Computed values

| Crystal | Symmetry | System | Functional | Remark | Result |
|---|---|---|---|---|---|
| gas-phase dissociative ionization e⁻ + InEtCl2 → InEtCl⁺ + Cl + 2 e⁻ | - | - | PBE0-D3(BJ)//ωB97X-D3(BJ) | not checked against measurements | thermochemical threshold energy at 0 K 10.66 eV |
| a free-standing (101) film of 6 cation layers cut from rutile (P42/mnm) GeO2 | - | 2×1 cell, with 5 H2O taken up on each face per 46 Å² cell | r²SCAN+rVV10 | not checked against measurements | energy relative to the bulk rutile (P42/mnm) phase and free H2O at 0 K -156.2 meV per cation |
| Li–Rh pair (neutral atoms, isolated) | - | collision: head-on, energy: CM frame, electronic state: lowest found | scalar-relativistic PBE0 | not checked against measurements | distance of closest approach (at 1 eV) 1.544 Å; distance of closest approach (at 3 eV) 1.380 Å; distance of closest approach (at 10 eV) 1.143 Å; distance of closest approach (at 30 eV) 0.932 Å; distance of closest approach (at 100 eV) 0.697 Å; distance of closest approach (at 300 eV) 0.4974 Å |
| SiH2F* dissociation to SiH2* + F* at the (111) surface of molybdenum | - | - | optB88-vdW//rev-vdW-DF2 | the same calculation in rev-vdW-DF2 missed its lab check | activation barrier from the adsorbed reactant 0.41 eV |
| aminated monoclinic HfO2(001) slab with 3.8 NH2 and 3.8 OH per nm², both in bridge sites | - | adsorbed product of the step N-H* + Hf(NMe2)4 → N-Hf(NMe2)3* + HNMe2, adsorbed at a surface density of 0.95 × 10¹⁴ per cm² | r²SCAN on r²SCAN+rVV10 geometries | the surface is metastable, as it has a lower form; the product may have lower forms | shift of the vacuum level by the adsorbate (relative to the adsorbate-free surface) -0.01 eV |
| initially clean Al(100) after adsorption of 9.4 Cl atoms per nm² | - | removal of one surface atom as AlCl(g), simulation cell with a 1.27 nm² cross-section parallel to the surface | r²SCAN+rVV10 | not checked against measurements; a rebuilt layer, which a real surface needn't reach; an upper bound | removal energy (at the easiest site found, with any ligands taken from the surface) 2.37 eV |
| reaction [HfCl2(OH)2(H2O)2] + Cl⁻ + H⁺ ⇌ [HfCl3(OH)(H2O)2] + H2O in aqueous solution | - | - | ωB97M-V/C-PCM//B3LYP-D4 with no outer waters and a literature proton hydration energy | not checked against measurements, and ωB97M-V/SMD's mean absolute error on binding constants is 8.1 log units | log10 of the equilibrium constant at 25 °C 0.1 |
| HCN(ads) → CH(ads) + N(ads) on Ir(111) with a preadsorbed CH density of 5.8 nm⁻² | - | 1.03 nm² of surface per periodic cell | RPBE//rev-vdW-DF2 | - | activation barrier from the adsorbed reactant 1.36 eV; reverse activation barrier from the separately adsorbed products 1.78 eV; energy of the transition state relative to the gas-phase reactant 1.14 eV; energy of the transition state less that on the clean surface, both relative to the gas 0.90 eV |
| SiBr4_ads → SiBr3_ads + Br_ads on silicon-terminated TaSi2(10-12) | - | - | RPBE//rev-vdW-DF2 | not checked against measurements | reaction energy (each species adsorbed separately) -0.83 eV |
| gaseous InMe2(CH2Ph) | - | name: (benzyl)dimethylindium | binary-encounter-Bethe (BEB) theory on Hartree-Fock orbitals with an ωB97M-V threshold | not checked against measurements | peak total electron-impact ionization cross section 25.4 Å²; electron energy at the peak of the ionization cross section 74 eV |
| clean (100)-oriented TiN surface | - | C atom (bonded to 3 H and Si; one of 3 alike) of intact adsorbed SiMe3(OEt), adsorbed at a surface density of 0.86 × 10¹⁴ per cm² | r²SCAN ΔSCF on r²SCAN+rVV10 geometries | not checked against measurements; the hole is probably overscreened in this small cell | core-level C 1s binding-energy shift (relative to C bonded to 3 H and Si in gaseous SiMe3(OEt), after adding the adsorbate-free surface's work function) -1.34 eV; final-state (screening) part of the C 1s shift (relative to C bonded to 3 H and Si in gaseous SiMe3(OEt), after adding the adsorbate-free surface's work function) -2.11 eV |
| gas-phase ion-pair formation e⁻ + AlMe2(tBu) → AlMe2⁻ + tBu⁺ + e⁻ | - | - | ωB97M-V//ωB97X-D3(BJ) | not checked against measurements | thermochemical threshold energy at 0 K 8.73 eV |
| Ni(tmeda)(C2H4)Cl adsorbed on Ni(111) | - | tmeda: tetramethylethylenediamine | optB88-vdW//rev-vdW-DF2 | the same calculation in rev-vdW-DF2 missed its lab check; some starts fell apart, so it may be short-lived | formation energy (against Ni(s), CH4(g), NH3(g), HCl(g) and H2(g)) 5.11 eV |
| a Si dangling bond (backed by two N and one O) with added OH near the interface of Si4O5N2 on Si(001) | - | 4.1 Å into the amorphous Si4O5N2 from interface 1 | HISS | one site in one model; shallow levels aren't counted; a lower structure may be missing | stable charge across the gap of Si 0.00 e |
| Si-doped polar orthorhombic Hf0.5Zr0.5O2 (Pca2₁) with Si on 6.25% of cation sites | - | (111) thin film, in-plane biaxial strain 0%, one Hf15Zr15Si2O64 quasirandom supercell, homogeneous ferroelectric switching along the polar/spacer layer-exchange path | HSE06 on r²SCAN+rVV10 geometries | another path to the same state is lower | calculated band gap (at the transition state) 6.1 eV |
| parallel bilayer of H-WTe2 on H-MoTe2 midway between AbA BcB and AbA CaC stacking | - | stacking sequence read from the bottom up, capital letters denote anions, lattice-matched by strain | HSE06-D3(BJ) on r²SCAN+rVV10 geometries | not checked against measurements | electrostatic potential step (vacuum above minus below) 26.4 mV |
| low-density a-InGaZnO4 model with ρ = 4.75 g·cm⁻³ | - | O atom (bonded to 2 In and 1 Ga; 3.57 Å from the defect) at an O vacancy (charge 0; the missing O was bonded to 1 In, 1 Ga and 1 Zn; nearest metals In at 1.7 Å, Ga at 1.7 Å, Zn at 2.4 Å, Ga at 3.0 Å and Zn at 3.7 Å) | LAK on r²SCAN geometries | such values missed their lab check; a learned potential made the glass | quadrupole coupling C_Q of ¹⁷O 5.35 MHz |
| N on O's site in amorphous Ga-Zn oxide (Ga:Zn = 1:5) | - | at an O site originally bonded to Ga at 1.80 Å, Zn at 1.89 Å, Zn at 1.98 Å, Fermi level at the conduction band minimum, against ½N2 and ½O2 | HSE06 (relaxed in HSE06) | a learned potential made the glass; not checked against measurements, and a related check on crystals missed; one site in one model | formation energy (charge +1) 5.94 eV; formation energy (charge 0) 4.48 eV; formation energy (charge -1) 4.23 eV |
| reaction of the SiO2 model cluster SiF3-OSiH3 with HF2⁻ and NH4⁺ in water that breaks the Si–O bond | - | 3 additional explicit water molecules, 1 M preassociated etchant, alternative associative pathway, not the lowest path found | PBE0-D3(BJ)/SMD//B3LYP-D4 | this method missed its lab check | Gibbs energy barrier at 25 °C (largest rise from the reactants or any minimum reached first) 29.1 kJ/mol |
| the gas-phase reaction Al(EtCp)Cl2 → Al(CH3)Cl2 + cyclo[C(CH2)CHCHCHCH] | - | - | transition-state theory on ωB97M-V//PBE0-D3(BJ) with Lindemann falloff | this method missed its lab check on main-group rates; a bond opens before this saddle, over an unknown barrier | log10 of an upper bound on the rate constant in s⁻¹ (300 °C, in 100 Pa of N2) -7.2 |
| the aqueous cleavage of the Si-N bond of Si(NH2)2F-NHSiH3 (a cluster model of silicon nitride) by F⁻ | - | 3 further explicit waters, etchant at 1 mol/L, associative path | PBE0-D3(BJ)/SMD//B3LYP-D4 | this method missed its lab check; the change with temperature is unreliable; ωB97M-V's Si-N barriers are far below those from measured etch rates | log10 of the Eyring rate per bond in s⁻¹ (80 °C, 1 mol/L of etchant) 0.2 |
| gaseous SO3 | - | name: sulfur trioxide | ωB97M-V//ωB97X-D3(BJ) | not checked against measurements | adiabatic ionization energy 12.87 eV; vertical electron affinity 0.54 eV; anion vertical detachment energy 3.48 eV |
| SrAu3In3 | Pmmn | crystal structure from r²SCAN, cell edges a, b, c in order of increasing length | GGA-PBEsol | - | mean Fermi velocity 7.94 ×10⁵ m/s |
| C on the Si site at the (011) twin boundary in MnP-type NiSi | - | solute coverage of one atom per 0.66 nm² | GGA-PBEsol | not checked against measurements | Rice-Wang change in the work of separation per solute atom (negative if embrittling) (solute at its most stable site on either fracture surface) -0.72 eV |
| surface-bound MoBr2 on (10-11)-oriented hexagonal MoSi2 with silicon termination | - | - | optB88-vdW//rev-vdW-DF2 | the same calculation in rev-vdW-DF2 missed its lab check; some starts fell apart, so it may be short-lived | formation energy (against Mo(s), HBr(g) and H2(g)) -2.34 eV |
| amorphous multicomponent oxide with In, Ga and Zn cations in a mole ratio of 5:1:3 | - | O atom (bonded to 2 In, 1 Ga and 1 Zn; 2.82 Å from the defect) at an O vacancy holding two H (charge +2; as one H on metal and a hydroxyl; the missing O was bonded to 3 In and 1 Ga; nearest metals Ga at 1.8 Å, In at 2.3 Å, In at 2.3 Å, In at 2.3 Å and In at 3.5 Å) | r2SCAN meta-GGA | not checked against measurements; a learned potential made the glass; without the cell's charged background, about 0.2 eV higher per unit of positive charge; with the core hole its sign may differ | initial-state O 1s binding-energy shift (relative to its element's mean in the defect-free film) 0.53 eV; initial-state O 1s binding-energy shift (relative to the same atom without the defect) 0.49 eV |
| hydrogen-covered silicon (001)-2×1 surface with a single subsurface phosphorus atom immediately under the reacting site | - | reaction H* + H* → H2(g) (recombinative desorption) at neighbouring atoms of two dimers in one row (Si-H and Si-H), cell cross-section 2.36 nm² parallel to the surface | r²SCAN+rVV10 | - | H-H distance at the transition state (a bond that the reaction forms) 1.01 Å; Si-H distance at the transition state (a bond that the reaction breaks, shorter of two) 1.80 Å; Si-H distance at the transition state (a bond that the reaction breaks, longer of two) 1.81 Å; lower bound on the transition state's imaginary frequency 911 cm-1 |
| ZrO2 | Pca21 | W on Zr's site | HSE06 hybrid DFT | spin-orbit coupling matters here, and is left out; less sure for a partly filled d or f shell; the host's gap may be too narrow | transition level above valence band (+2/+1) 3.13 eV; transition level below conduction band (+2/+1) 2.40 eV; transition level above valence band (+1/0) 3.47 eV; transition level below conduction band (+1/0) 2.06 eV; transition level above valence band (0/-1) 4.66 eV; transition level below conduction band (0/-1) 0.87 eV |
| gaseous MoCl4(OH) | - | - | PBE0-D3(BJ) | - | shortest Mo-Cl distance (centre to ligand) 2.211 Å; longest Mo-Cl distance (centre to ligand) 2.321 Å; Mo-O distance (centre to ligand) 1.846 Å; intrinsic atomic orbital charge on the central Mo 1.36 e; Bader charge on the central Mo 2.23 e |
| tetragonal HfO2:Si (P42/nmc, Si at 9.38% of cations) | - | fully relaxed, single Hf29Si3O64 SQS | DFT-LDA | the same calculation in r2SCAN+rVV10 missed its lab check; the polar phase is strongly distorted; the tetragonal cell is distorted, and is tetragonal only on average | energy relative to the polar Pca21 phase -38.3 meV per formula unit |
| SiO2 (amorphous, Si-CH3 coverage 4.1 nm⁻²) | - | surface Si atom (bonded to 3 O, and to O of the adsorbate; 1.5 Å below the adsorbate-free surface's top heavy atom) beside reacted EtCOOH (turned into C4H9O2 (with CH3 from the slab, on Si)), adsorbed at a surface density of 0.69 × 10¹⁴ per cm² | r²SCAN ΔSCF on r²SCAN+rVV10 geometries | its lab check passed, but had no case like this; one small patch, and a learned potential made the glass; other products may be lower | core-level Si 2p3/2 binding energy (from the vacuum level of the adsorbate-free surface, calibrated to one measured line) 107.88 eV; core-level Si 2p3/2 binding-energy shift (relative to the substrate's own line) -0.21 eV; initial-state part of the Si 2p3/2 shift (relative to the substrate's own line) -0.23 eV; final-state (screening) part of the Si 2p3/2 shift (relative to the substrate's own line) 0.02 eV |
| C vacancy near the interface of SiO2 on 4H-SiC(11-20) | - | in 4H-SiC, 6.8 Å from interface 2, site coordinated by 4 Si | HSE06 hybrid DFT | one site in one model; this method missed its lab check | vertical level above valence band of 4H-SiC (charge +2 to +1) 2.13 eV; relaxation energy after the vertical transition (charge +2 to +1) 0.56 eV; vertical level above valence band of 4H-SiC (charge +1 to +2) 0.90 eV; relaxation energy after the vertical transition (charge +1 to +2) 0.67 eV; mass-weighted displacement ΔQ between the charge states (+2/+1) 2.2 amu^½ Å |